At the PBEsol level, Cs2 F6 Si1(1 1 0) [Fm3̄m, no. 225] (thickness t = 6.3 Å) shows a mean nearest-neighbour distance of 2.011 angstrom, a separation of the film's two opposite outermost atomic planes of 5.326 angstrom and a min. internuclear distance of 1.699 angstrom.